Computed values

1. molybdenum solute at the Σ5 (310)[001] coincidence-site-lattice symmetric tilt boundary in bcc tungsten, solute swapped for a W atom 1.2 Å from the plane of the boundary, one per 0.79 nm² of boundary area: DFT-r2SCAN (remark: this method missed its lab check) segregation energy from a substitutional site in bulk W (negative if bound) -0.11 eV